With PBEsol, we obtain for a triangular 15-atom Rh island on the (111) surface of Rh in Fm-3m (unreconstructed, one layer high on the crystal's own sites, 6×6 cell, bounded by B steps (triangular microfacets)) a relaxation energy (unrelaxed minus relaxed) of 0.84 eV, a mean nearest-neighbour distance between island atoms of 2.604 Å and an average height above the clean terrace of 2.11 Å.